{"compound": "NiCu2O2", "space_group": "C2/c", "method": "DFT-r2SCAN", "bulk modulus [GPa]": 83}
{"compound": "Zr2SeS5", "space_group": "Pm", "method": "r2SCAN+rVV10", "bulk modulus [GPa]": 41}
{"compound": "ScBiSe", "space_group": "Pnma", "method": "DFT-r2SCAN", "bulk modulus [GPa]": 42}
{"compound": "Zn3MgO4", "space_group": "Pmn21", "method": "r2SCAN+rVV10", "bulk modulus [GPa]": 146}